First-principles data

formula; space group; case; method; remark; result
YCu2Sn2; P4/nmm; +1% biaxial strain in the (001) plane; HSE12s; doubtful; DOS near EF (about ±0.2 eV) 0.258 states/eV per atom
inverse Heusler Fe₂CoGe; -; +2% biaxial strain parallel to (110); LDA; -; "DOS near EF (about ±0.2 eV) 0.536 states/eV per atom; mean Fermi velocity ⟨vF⟩ 3.424 10⁵ m/s; spin polarization around the Fermi energy 20.51 %; largest atomic spin magnetic moment 2.513 Bohr magnetons; magnetocrystalline anisotropy energy (MAE, easy axis positive) -0.018 meV atom⁻¹; volumetric magnetocrystalline anisotropy Kmc (positive for easy axis, negative for easy plane) -0.263 MJ/m³"
Pd₃Sb; Pm3̄m, #221; at the lattice parameters of Ni₃Sb; revTPSS; -; "DOS near EF (about ±0.2 eV) 0.508 states/eV per atom; mean Fermi velocity ⟨vF⟩ 4.954 10⁵ m/s"
In3Y4Fe2; P2/m; -; r2SCAN+SOC; -; "DOS near EF (about ±0.2 eV) 0.610 states/eV per atom; largest atomic spin magnetic moment 2.379 Bohr magnetons; maximum absolute local orbital moment 0.049 Bohr magnetons"
TaRh3; P63/mmc; on the lattice of TaCo3; SG4; -; DOS near EF (about ±0.2 eV) 0.450 states/eV per atom
WIr₅; Amm2, #38; +2.4% biaxial strain parallel to (100); BLYP; -; DOS near EF (about ±0.2 eV) 0.823 states/eV per atom
Ge₂Si₂C; Imm2, #44; -1.2% biaxial strain parallel to (100); GFN1-xTB (tight binding); -; "DOS near EF (about ±0.2 eV) 0.093 states/eV per atom; energy difference ΔE with respect to the unstrained lattice 2.746 meV atom⁻¹; average in-plane normal stress (+ tensile, − compressive) -2.120 GPa"
SrAgPb; P6̄2m, #189; -; r2SCAN+SOC; -; DOS near EF (about ±0.2 eV) 0.429 states/eV per atom